optB88-vdW predicts that antifluorite Ir2P has a density of states within about 0.4 eV of the Fermi level of 0.333 states/eV per atom.
r²SCAN gives arsenic substituting for carbon (next to 4 Sn) in monoclinic Sn2Si3C4Ge (Cm) (1-in-12 replacement) a density of states within about 0.4 eV of the Fermi level of 0.144 states/eV per atom.
PBEsol gives LaY2Se3 (Immm) a density of states within about 0.4 eV of the Fermi level of 0.525 states/eV per atom, a Drude plasma energy (mean over directions) of 5.476 eV, a resistivity times mean free path, ρλ (mean over directions) of 12.11 10⁻¹⁶ Ω m² and an energy of mixing from LaSe and YSe in the Fm-3m structure of 10.09 meV/atom.
PBEsol gives Pb substituting for Al (next to 4 Ag and 8 Al) in AgAl3 (Cmmm) (1 in 24) a density of states within about 0.4 eV of the Fermi level of 0.350 states/eV per atom.